Calculated properties

At the r²SCAN level, Ag4Cd2InGa (Cmmm) shows a theoretical energy band gap of 0.00 eV. At the HSE level, SmTlSe2 (R-3m) shows a theoretical energy band gap of 0.00 eV. According to HSE, PdCu2Ga (P4/mmm) has a theoretical energy band gap of 0.00 eV. According to HSE, Y3ScO6 (R-3) (+2% uniaxial strain along [11-20]) has a theoretical energy band gap of 6.18 eV. According to HSE, PrCoSi (P4/nmm) has a theoretical energy band gap of 0.00 eV. At the PBEsol+DMFT level, Nb5Fe (P4/mmm) (+1.6% biaxial strain in the (001) plane) shows a theoretical energy band gap of 0.00 eV. At the B3LYP level, Ca4AsSeSCl (I-4m2) (+1% uniaxial strain along [100], other dimensions held) shows a theoretical energy band gap of 2.67 eV. According to HSE, TaRhCo (P63/mmc) (+3% biaxial strain in the (0001) plane, other dimensions held) has a theoretical energy band gap of 0.00 eV.